DFT results

DFT (r2SCAN) run on Sc3IrO [Cmcm], (132) surface finished: electron work function = 3.2 eV
DFT (r2SCAN) run on HfGa₂Al (0001) surface [No. 164] finished: electron work function = 4.4 eV